Simulation summary

| crystal | space group | method | hole eff. mass (directional harmonic avg.) [m0] | Hill shear modulus [GPa] | E_VRH [GPa] | c11 [GPa] | c12 [GPa] | c44 [GPa] | expt. |
|---|---|---|---|---|---|---|---|---|---|
| rocksalt table salt | #225 | DFT-PBEsol | 1.241 | 15.63 | 39.28 | 57.67 | 11.54 | 11.99 | shear modulus 14.4 GPa (halite), Young's modulus 40.1 GPa, C11 49 GPa (rock salt), C12 13 GPa (rock-salt, 298 K), C44 12.81 GPa (halite, single crystal, 300 K) |